Rh 3-atom cluster on α-cristobalite SiO2(101) with 4.9 F per square nanometre (lowest flat-lying form) was studied in r²SCAN+rVV10 (remark: the flat form isn't level), where its r_min(Rh-Rh) within the cluster equals 2.37 Å, its d_min(F_surf) equals 2.00 Å, its Bader net charge on the supported cluster (positive = electron-deficient) equals 0.41 e, its net spin magnetization of the cluster by Hirshfeld partitioning equals 1.0 μ_B and its cluster/support interaction energy with the isolated cluster kept at its adsorbed geometry (positive for attraction) equals 0.93 eV.

Within r²SCAN+rVV10, a 4-atom rhodium cluster supported on β-Si3N4(10-10) bearing 4.5 NH2 and 4.5 NH per square nanometre (lowest flat-lying form) (remark: may include a change of the surface itself; a lower flat form between the capping groups may have been missed; the flat form isn't level) is found to have a r_min(Rh-Rh) within the cluster of 2.40 Å, a d_min(N_surf) of 2.23 Å, a Bader net charge on the supported cluster (positive = electron-deficient) of -0.25 e, a net spin magnetization of the cluster by Hirshfeld partitioning of 3.9 μ_B and a cluster/support interaction energy with the isolated cluster kept at its adsorbed geometry (positive for attraction) of 3.73 eV.